First-principles data

According to ωB97M(2)//ωB97M-V, the gas-phase reaction SiH2I2 → SiHI + HI (remark: not checked against measurements; the saddle lies below the separated products) has a ΔH‡ (298 K), one step of 245.8 kJ mol⁻¹.
At the rev-vdW-DF2 level, Au grown pseudomorphically on Al(110) (remark: the same calculation in r2SCAN+rVV10 missed its lab check on wetting) shows an energy cost per film atom of growing monolayer 1 from strain-free bulk metal (negative when wetting is favoured) of -0.70 eV, a differential formation energy per atom of monolayer 2 (reference: unstrained bulk metal) of 0.18 eV, a differential formation energy per atom of monolayer 3 (reference: unstrained bulk metal) of 0.02 eV, a Δγ for the first monolayer, bulk-metal reference of -0.97 J/m², a cohesive energy per atom of the first monolayer on the substrate, including film–substrate bonding, vs. free atoms (positive = bound) of 4.07 eV and an energy per atom for the first ML to go subsurface, under the outermost substrate layer of 0.15 eV.
At the r2SCAN + T-matrix and Boltzmann transport level, P on In's site in ZnInGaO4 (R3m) (ordered model, charge +2, no free-carrier scattering, 1e20 defects/cm³) (remark: this method missed its lab check on dopants that give free carriers; the defect's scattering is probably a little low; the real, disordered material conducts heat much less well) shows a phonon thermal conductivity normal to the c-axis at 300 K of 21.7 W/(m·K) and a κL ∥ c at 300 K of 16.9 W/(m·K).
At the RPBE level, lanthanum(III) oxide (La2O3) (P-3m1, No. 164) (A-type structure) shows a lattice constant a of 3.962 Å and a lattice constant c of 6.287 Å. Measurements on it find a = 3.94, c = 6.14 Å (D5_2 type).